Simulation summary

Compound	System	Functional	Remark	Core-level Pt 4f7/2 binding-energy shift (relative to Pt bonded to 8 C in gaseous Pt(MeCp)Me3, after adding the adsorbate-free surface's work function) [eV]	Final-state (screening) part of the Pt 4f7/2 shift (relative to Pt bonded to 8 C in gaseous Pt(MeCp)Me3, after adding the adsorbate-free surface's work function) [eV]
bare Pt(111)	Pt atom (in C9H15Pt; bonded to 8 C) of the adsorbed product of the step Pt(MeCp)Me3 → C9H15Pt* + H* (Pt(MeCp)Me3 dissociates at a C-H bond of the ring's methyl), coverage 0.94 per nm²	r2SCAN ΔSCF on r2SCAN+rVV10 geometries	not checked against measurements; the program warned about the relaxation's electronic state; the product may have lower forms; a charge-transfer final state, so the main line may lie higher; less sure for a transition metal in a compound	-0.13	-2.47